Computed values

| Crystal | Space group | System | Theory | Remark | Result |
|---|---|---|---|---|---|
| AsH₃ on CH₃-terminated Si(111), all top-layer Si dangling bonds capped by CH₃ | - | non-dissociative adsorption, θ = 0.87 nm⁻² | r²SCAN+rVV10 | not checked against measurements | E_ad (negative values indicate attraction to the surface) -0.15 eV |
| non-crystalline InGaZnO₄ | - | O atom (bonded to 2 In, 1 Ga and 1 Zn; 3.02 Å from the defect) at an O vacancy (charge 0; the missing O was bonded to 1 In, 1 Ga and 1 Zn; nearest metals Zn at 1.6 Å, Ga at 1.9 Å, In at 1.9 Å, Ga at 2.6 Å and Ga at 3.0 Å) | LAK on r²SCAN geometries | such values missed their lab check; a learned potential made the glass | ¹⁷O NMR quadrupolar coupling parameter C_Q -2.06 MHz |
| CH3C(O)CHC(O)CH3(a) + O(a) → CH₃C(O)CHC(CH₂)O(a) + OH(a) on the Ni(111) slab | - | acac: acetylacetonate | RPBE//rev-vdW-DF2 | no saddle was found on the path | forward barrier on the proposed reaction coordinate, measured from the reactants adsorbed apart from each other 0.95 eV |
| zinc-blende SiGe | F-43m | point defect W_Si, chemically ordered alloy, total spin moment of 2 μ_B in the 0 charge state and 1 μ_B in the -1 charge state | HSE06 hybrid DFT | the same atoms are lower as another defect; the spin is unsure | E(0/−1) - E_VBM 1.06 eV; E_CBM - E(0/−1) 0.03 eV |
| bcc tungsten | - | Ti_W-V_W associate, minimum-energy geometry along the jump path | GGA-PBEsol | a rival form or path lies close; this method missed its lab check | relaxation volume -6.1 Å3 |
| gas-phase dissociative electron attachment e⁻ + InMe2I → InMe2 + I⁻ | - | - | ωB97M-V//ωB97X-D3(BJ) | not checked against measurements | thermodynamic threshold energy at 0 K 0.21 eV |
| a 6-atom Cu cluster on bare GaN(10-10) | - | lowest flat-lying form | r²SCAN+rVV10 | - | smallest Cu-Cu separation within the cluster 2.34 Å; d_min to surface N 1.88 Å; Bader charge transfer from the cluster to the support (positive when the cluster loses electrons) 0.63 e; total Hirshfeld spin moment of the cluster 0.0 Bohr magnetons; E_adh, frozen free-cluster reference (positive = bound) 8.26 eV |
| reactant complex (RC) of the protolysis InF₃(g) + CH₃OH(g) → In(CH₃O)F₂(g) + HF(g) | - | calculated as a singlet | ωB97X-D3(BJ) | - | indium–fluorine distance for the bond that the reaction cleaves 1.95 Å; In-F Mayer bond order (bond broken by the reaction) 0.82; hydrogen–oxygen distance for the bond that the reaction cleaves 0.97 Å; H-O Mayer bond order (bond broken by the reaction) 0.94; In-O internuclear distance for the bond formed in going from reactants to products 2.23 Å; Mayer bond order of the new In–O bond made by the reaction 0.34 |
| single Na atom on S-deficient freestanding monolayer 1T-PtS₂, with a closest pair of S atoms removed from the top and bottom surfaces | - | - | RPBE on r²SCAN+rVV10 geometries | the same calculation in r2SCAN+rVV10 missed its lab check; the empty opening is metastable | −ΔE_ads at the most stable site, relative to the free atom 2.29 eV; transition-state energy for penetration relative to the free atom 0.23 eV; most favourable site energy, adatom on the perfect sheet taken as zero -0.87 eV; transition-state energy of through-layer migration, adatom on the pristine layer as reference 1.64 eV |
| reaction Ni(Me-amd)2* + H* → Ni(Me-amd)* + HMe-amd* on Ni-terminated δ-Ni2Si(100) (axes b < a < c) | - | HMe-amd: N,N'-dimethylacetamidine, Me-amd: N,N'-dimethylacetamidinate | rev-vdW-DF2 | this method puts whole depositions too far uphill | ΔE of reaction with adsorbates at infinite separation -0.40 eV |
| gaseous RuF3(OH)⁻ | - | quartet, anion of: trifluoro(hydroxo)ruthenium | ωB97X-D3(BJ) | - | center-to-ligand d_min(Ru–F) 1.892 Å; maximum Ru–F distance (central atom to ligand) 1.916 Å; Ru–O interatomic distance 1.917 Å; smallest ∠(F–Ru–F) 91 deg; ∠(F–Ru–F)_max 178 deg; minimum bond angle θ(F–Ru–O) 87 deg |
| CoSi₂ (cobalt disilicide) | Fm-3m | free-standing (111) slab, 0.82 nm thick,, 8-atomic-layer slab with two Si-terminated surfaces, each cleaved 1.53 Å above the underlying Si layer | PBEsol on rescaled r²SCAN geometries | not checked against measurements | per-atom excess energy E_exc vs. bulk (0 K, extra atoms vs. diamond Si) 0.361 eV atom⁻¹; excess energy per unit nominal surface area at 0 K with diamond-structure silicon as the reference for surplus atoms 1.89 J m⁻² |
| gaseous SiOBr | - | name: bromooxosilicon | r²SCAN-D4//ωB97X-D3(BJ) | - | adiabatic ionization energy (AIE) 9.18 eV |
| gas-phase reaction TiCp2Cl2 + H2 → TiCp2HCl + HCl | - | - | transition-state theory on CCSD(T)//PBE0-D3(BJ) | not checked against measurements | log10 of the reaction frequency per molecule (s⁻¹) in 100 Pa of co-reactant at 200 °C -11.4; log10 of the reaction frequency per molecule (s⁻¹) in 100 Pa of co-reactant at 300 °C -8.8; log10 of the reaction frequency per molecule (s⁻¹) in 100 Pa of co-reactant at 400 °C -6.9 |
| reaction Ru(EtCp)2* + O* → Ru(cyclo[C(CHCH3)CHCHCHCH])(EtCp)* + OH* on Ru(0001) | - | - | RPBE//rev-vdW-DF2 | no saddle, and the path may rise further | forward barrier on the proposed reaction coordinate, measured from the reactants adsorbed apart from each other 1.61 eV |
| α-quartz SiO2(0001) with 9.7 F per nm² | - | etch step (*O)SiF3 + HF(g) + HF(g) → *OH + HF(g) + SiF4(g) (HF breaking the last Si-O back bond, with a second HF as the proton's relay; once the site has reacted with 1 HF), 1.44 nm² cell | HSE06-D3(BJ)//r²SCAN+rVV10 | not checked against measurements; a lower adsorbed state, with the proton already passed, may exist | E_coads (both molecules before reaction, negative when bound) -0.55 eV |